According to GGA-PBEsol, a neutral Mg vacancy (site 1 of 4) in Mg4Sn3Ge3O16 in P3m1 (26-atom cell, from the pure elements) has a defect formation energy of 9.03 eV.
At the HSE06 level, a neutral Br vacancy defect in Zn2PBr in #115 (32-atom supercell, elemental reference states) (remark: doubtful: it includes the strain energy of another functional's geometry) shows a defect formation energy of 3.67 eV.
According to rev-vdW-DF2, a neutral Y vacancy defect (next to 7 Au, 1 Sn and 6 Y) in Y6Au5Sn in #65 (36-atom supercell, elemental reference states) (remark: doubtful: it includes the strain energy of another functional's geometry) has a defect formation energy of 1.67 eV.
According to vdW-DF-C09, the zircon-type HfSiO4 (1 1 0) surface (4.6 Å slab) has a calculated smallest direct gap of 3.966 eV.
According to GGA-PBEsol, the WMoGe2Si2 (0 1 0) surface in #38 (9.2 Å slab) (remark: doubtful) has a density of states within about 0.2 eV of the Fermi level of 0.482 states/eV per atom.
At the r2SCAN+D3(BJ)-ATM level, the (10-11) surface of Mg2Hf2Pt3 in R-3m (3.9 Å film) shows a surface energy of 1.94 J/m2.
According to r²SCAN, the Ti2Ni3Si4 (1 1 0) surface in #64 (7.0 Å slab) has a mean distance to the nearest neighbour of 2.323 Å, a distance between the film's outermost nuclei of 6.335 Å and a shortest distance between two atoms of 2.207 Å.
At the r²SCAN level, In3Ga4P7 in #160 shows a lattice constant a of 3.989 Å and a lattice constant c of 68.77 Å.
At the MS1 level, a K dopant on a Ba site in BaMgLa2O5 in #71 (on 1 of 5 sublattice sites) shows a calculated widest gap near the Fermi level of 3.442 eV and a calculated gap between filled and empty levels of 0.000 eV.
According to vdW-DF-cx, a neutral In vacancy defect (site 1 of 2) in In2Ga3PSb4 in #8 (30-atom supercell, elemental reference states) (remark: doubtful: it includes the strain energy of another functional's geometry) has a defect formation energy of 1.12 eV.
At the GGA-PBEsol level, the Mg2Pb3S3Se2 (11-20) surface in #160 (6.0 Å slab) shows an ionization energy of 4.57 eV.
According to mBEEF, the SrYGa4 (1 0 0) surface in #119 (8.4 Å slab) has a density of states within about 0.2 eV of the Fermi level of 0.542 states/eV per atom.
According to HSE06+D3, a nanosheet of Mg2Ga2S2Se3 in #164 (1L) has an electron affinity of 3.50 eV.
At the GGA-PBEsol level, the Mg2Ti4CN (11-20) surface in #164 (4.6 Å slab) shows a density of states within about 0.2 eV of the Fermi level of 1.019 states/eV per atom.
At the HSE06 level, BaSi4O9 in #188 shows a lattice constant a of 6.509 Å and a lattice constant c of 9.376 Å.
According to GGA-PBEsol, a neutral Ca vacancy in CaAu7 in Fm-3m (32-atom cell, Au-rich) (remark: doubtful) has a defect formation energy of 0.41 eV.